Simulation summary

Task: estimate the DFT (r2SCAN) result for Sc4S3 (Cmmm).
Answer: percent change of axes for 1 percent of volume (a) 0.36, percent change of axes for 1 percent of volume (b) 0.31 and percent change of axes for 1 percent of volume (c) 0.33

Q: What does r²SCAN + SOC give for n-type carriers in SeS (P1, triclinic)?
A: The Seebeck coefficient at 900 K (doping 1e+18 per cm³) is -742 μV/K, the Seebeck coefficient at 900 K (doping 1e+19 per cm³) is -544 μV/K, the Seebeck coefficient at 900 K (doping 1e+20 per cm³) is -349 μV/K and the Seebeck coefficient at 900 K (doping 1e+21 per cm³) is -173 μV/K.

Q: What does DFT (r2SCAN) give for InLa₂ (P-6m2, hexagonal) (remark: has imaginary modes)?
A: The most imaginary phonon frequency is -15 cm-1 and the highest phonon frequency is 133 cm-1.

Q: What does PBEsol + SOC give for Pt₂Si (I4/mmm, tetragonal)?
A: The resistivity rise at 300 K is 0.36 % per K, the resistivity at 77 K is 1.0 μΩ cm, the resistivity of 8nm wire along best of three axes at 300 K is 13 μΩ cm, the current weighted mean free path at 300 K is 31 nm, the Drude lifetime at 300 K is 21 fs and the electronic thermal conductivity by Wiedemann Franz at 300 K is 140 W/(m K).

Q: What does r²SCAN+U+rVV10 give for Co3MnO8 (R-3m) (at 600 K)?
A: The cubic forces at classical thermal displacements percent of harmonic is 17, the four phonon percent of heat carrying phonons scattering is 7 and the tunnelling percent of conductivity is 3.

Q: What does r²SCAN + SOC give for holes in M'-LuTaO4 (P2/c)?
A: The Seebeck coefficient at 600 K (doping 1e+18 per cm³) is 792 μV/K, the Seebeck coefficient at 600 K (doping 1e+19 per cm³) is 594 μV/K, the Seebeck coefficient at 600 K (doping 1e+20 per cm³) is 398 μV/K and the Seebeck coefficient at 600 K (doping 1e+21 per cm³) is 219 μV/K.

Task: estimate the r²SCAN+rVV10 result for Sm3Au3Bi4 (I-43d).
Answer: rms displacement along one axis at 298 K (Sm) 0.094 Å, rms displacement along one axis at 298 K (Au) 0.100 Å and rms displacement along one axis at 298 K (Bi) 0.087 Å

Q: What does HSE06 + SOC give for p-type conduction in VCu₃TeS₃ (R3m, rhombohedral)?
A: The highest power factor over relaxation time (with a coefficient of at least 100 microvolt per K, 300 K) is 2.9 ×10¹⁰ W/(m K² s) and the highest power factor over relaxation time (with a coefficient of at least 100 microvolt per K, 600 K) is 19 ×10¹⁰ W/(m K² s).

Q: What does DFT (r2SCAN) give for perovskite OsNaO₃ (at T = 300 K)?
A: The median free path (heat carriers) is 27 nm, the median speed (heat carriers) is 3.0 km/s and the median lifetime (heat carriers) is 8.4 ps.

Task: estimate the DFT (r2SCAN) result for SrCuO₄ (P-1, triclinic).
Answer: nearest neighbours (O–O) 1.30 Å, nearest neighbours (Cu–O) 1.77 Å and nearest neighbours (Sr–O) 2.45 Å

Task: estimate the r²SCAN+rVV10 result for 2H-NbS₂ (remark: may be too low, without LO-TO splitting).
Answer: highest phonon frequency 407 cm-1

Q: What does DFT (r2SCAN) give for Zr₂Mg (R-3m, rhombohedral)?
A: The resistivity at 300 K (a) is 42 μΩ cm and the resistivity at 300 K (c) is 230 μΩ cm.